compound  space group  theory  result
monoclinic indium thorium iodide (In2ThI6)  No. 14  r2SCAN+rVV10  magnetic moment 0.00 μB/atom
CdSnAs2  Pbam  PBEsol  bulk modulus 18 GPa
tetragonal radium mercury telluride (RaHgTe2)  No. 140  r2SCAN+rVV10  volume 40.0 Å³/atom
cubic Ta2Nb2WRe3 intermetallic  No. 224  r²SCAN  formation energy -0.35 eV/atom